Simulation summary

Within DFT (PBE), MgZnF4 (space group Cmmm, #65) (sheared by +4.5% between the [010] and [001] axes) is found to have a mean NN distance of 2.020 Å, a min. F–1NN distance of 2.011 Å and a longest F–neighbour distance in the first coordination sphere of 2.106 Å.

Ga8Te3Se3S2 (space group Cm, #8) (+4.5% strain along [010], no Poisson relaxation) was studied in PBE+D3(BJ), where its mean NN distance equals 2.485 Å, its min. Te–1NN distance equals 2.657 Å and its longest Te–neighbour distance in the first coordination sphere equals 2.677 Å.

Within DFT (PBE), AgTe3 (space group Im-3m, #229) (+1.5% strain along [111], no Poisson relaxation) is found to have a mean NN distance of 3.088 Å, a min. Ag–1NN distance of 3.088 Å and a longest Ag–neighbour distance in the first coordination sphere of 3.088 Å.

RuCoNiSi6 (space group P3m1, #156) (sheared by +4.5% between the [0001] and [1-100] axes) was studied in DFT (PBEsol), where its mean NN distance equals 2.309 Å, its min. Co–1NN distance equals 2.262 Å and its longest Co–neighbour distance in the first coordination sphere equals 2.357 Å.

RuNi2Cu (space group Cmmm, #65) (in the CoNi2Cu lattice) was studied in DFT-LDA, where its mean NN distance equals 2.430 Å and its average distance from the Ru site to its 12 nearest neighbors equals 2.438 Å.

Within DFT (PBEsol), La3Al3N2O6 (space group Cm, #8) (+3% strain along [010], no Poisson relaxation) is found to have a mean NN distance of 1.930 Å, a min. La–1NN distance of 2.305 Å and a longest La–neighbour distance in the first coordination sphere of 2.654 Å.

Ag2VNbO6 (space group R3, #146) (in the Ag2TaNbO6 lattice) was studied in DFT (PBE), where its mean NN distance equals 1.930 Å and its average distance from the V site to its 6 nearest neighbors equals 1.986 Å.

Within PBE+D3(BJ), HgBiO2 (space group P2_1/m, #11) (remark: doubtful) is found to have a mean NN distance of 2.188 Å, an a-axis lattice constant of 6.134 Å and a unit cell dimension c of 7.107 Å.

Within DFT (PBEsol), Ta2O5 (space group Pmmn) (remark: doubtful) is found to have a mean NN distance of 1.914 Å and a min. NN distance for Ta of 1.881 Å.

In2Ga5N7 (space group I-4m2, #119) (+1.6% biaxial (001) strain at constant perpendicular cell length) was studied in DFT (PBEsol), where its mean NN distance equals 2.006 Å, its min. Ga–1NN distance equals 1.979 Å and its longest Ga–neighbour distance in the first coordination sphere equals 1.987 Å.

Within DFT (PBE), Sc2In3AlN6 (space group Cm, #8) (-3.6% biaxial (001) strain at constant perpendicular cell length) is found to have a mean NN distance of 2.160 Å, a min. Sc–1NN distance of 2.149 Å and a longest Sc–neighbour distance in the first coordination sphere of 2.296 Å.

rutile tungsten dioxide was studied in DFT-LDA (remark: doubtful), where its mean NN distance equals 1.958 Å.

Within DFT (PBEsol), a sheet of MgGeI4 (on the lattice of CdGeI4) is found to have a mean NN distance of 2.929 Å, a thickness between the outermost atoms of 3.386 Å and an average distance from the Mg site to its 6 nearest neighbors of 2.924 Å.

Na3MnCPO7 (space group P21/m) (+1.6% uniaxial strain along [010], other dimensions held) was studied in DFT (PBEsol), where its mean NN distance equals 1.699 Å, its min. Mn–1NN distance equals 2.069 Å and its longest Mn–neighbour distance in the first coordination sphere equals 2.352 Å.

InGa3Al2P6 (space group Pm, #6) (+1.5% strain along [010], no Poisson relaxation) was studied in DFT (PBE), where its mean NN distance equals 2.403 Å, its min. In–1NN distance equals 2.541 Å and its longest In–neighbour distance in the first coordination sphere equals 2.565 Å.

Within DFT (r2SCAN), an atomically thin sheet of nickel(II) oxide (NiO) is found to have a mean NN distance of 1.910 Å, a thickness between the outermost atoms of 0.000 Å, an a-axis lattice constant of 2.701 Å and an average distance from the Ni site to its 4 nearest neighbors of 1.910 Å.

Within DFT (r2SCAN), V12AlSn3 (space group Pmmm, #47) (+2.25% biaxial (100) strain at constant perpendicular cell length) is found to have a mean NN distance of 2.496 Å, a min. Al–1NN distance of 2.679 Å and a longest Al–neighbour distance in the first coordination sphere of 2.761 Å.

Hf2TiC3 (space group P-3m1, #164) (+1.5% biaxial (0001) strain at constant perpendicular cell length) was studied in DFT (PBE), where its mean NN distance equals 2.289 Å, its min. Ti–1NN distance equals 2.255 Å and its longest Ti–neighbour distance in the first coordination sphere equals 2.255 Å.

Within DFT (PBE), Hf2Rh3Zn3 (space group P4mm, #99) (+1.5% biaxial (001) strain at constant perpendicular cell length) is found to have a mean NN distance of 2.759 Å, a min. Rh–1NN distance of 2.687 Å and a longest Rh–neighbour distance in the first coordination sphere of 2.856 Å.

Within DFT (PBEsol), Na2PO8Br (space group P3, #143) (in the Na2PO8Cl lattice) is found to have a mean NN distance of 1.685 Å.

Within DFT (PBEsol), RhRu2Ag (space group P3m1, #156) (in the RhCo2Ag lattice) is found to have a mean NN distance of 2.558 Å and an average distance from the Ru site to its 12 nearest neighbors of 2.613 Å.

Ru3Pt (space group Pmm2, #25) (+1.6% strain along [010], no Poisson relaxation) was studied in DFT (PBEsol), where its mean NN distance equals 2.675 Å, its min. Ru–1NN distance equals 2.670 Å and its longest Ru–neighbour distance in the first coordination sphere equals 2.754 Å.

h-BN (space group P63/mmc) (+2.25% shear strain between [1-100] and [11-20]) was studied in rev-vdW-DF2, where its mean NN distance equals 1.441 Å, its min. N–1NN distance equals 1.441 Å and its longest N–neighbour distance in the first coordination sphere equals 1.458 Å.

Within DFT (r2SCAN), WMo3N2 (space group C2/m, #12) (+2% biaxial (010) strain at constant perpendicular cell length) is found to have a mean NN distance of 2.137 Å, a min. N–1NN distance of 2.127 Å and a longest N–neighbour distance in the first coordination sphere of 2.175 Å.

Within DFT (PBE), half-Heusler LuNiBi (space group F-43m, #216) (in the MgNiBi lattice) is found to have a mean NN distance of 2.717 Å and an average distance from the Lu site to its 4 nearest neighbors of 2.717 Å.

Within DFT (PBEsol), an atomically thin sheet of Sn3S4Se2 is found to have a mean NN distance of 2.597 Å, a thickness between the outermost atoms of 3.303 Å, an a-axis lattice constant of 3.696 Å, a b lattice parameter of 19.16 Å and an average distance from the Sn site to its 6 nearest neighbors of 2.614 Å.

Within DFT (PBEsol), CeRu2Si2 (space group I4/mmm, #139) (-1.5% biaxial (001) strain at constant perpendicular cell length) is found to have a mean NN distance of 2.511 Å, a min. Ru–1NN distance of 2.352 Å and a longest Ru–neighbour distance in the first coordination sphere of 2.352 Å.

RhAl4 (space group I4/m, #87) (in the CoAl4 lattice) was studied in DFT (PBEsol), where its mean NN distance equals 2.653 Å and its average distance from the Rh site to its 12 nearest neighbors equals 2.690 Å.

Within DFT (PBEsol), GeSiO4 (space group C2/m, #12) (in the HfSiO4 lattice) is found to have a mean NN distance of 1.727 Å and an average distance from the Ge site to its 6 nearest neighbors of 2.077 Å.

rhombohedral CsGeBr3 (space group R3m) (+0.75% shear strain between [0001] and [11-20]) was studied in DFT (PBEsol), where its mean NN distance equals 2.869 Å, its min. Ge–1NN distance equals 2.613 Å and its longest Ge–neighbour distance in the first coordination sphere equals 2.900 Å.

Within DFT (PBE), AuB3As3 (space group Pm, #6) (in the AuB3P3 lattice) is found to have a mean NN distance of 1.810 Å and an average distance from the As site to its 3 nearest neighbors of 2.039 Å.

Within DFT (PBEsol), IrRu3Si4 (space group Pm) (on the lattice of IrNi3Si4) is found to have a mean NN distance of 2.344 Å and an average distance from the Ru site to its 10 nearest neighbors of 2.515 Å.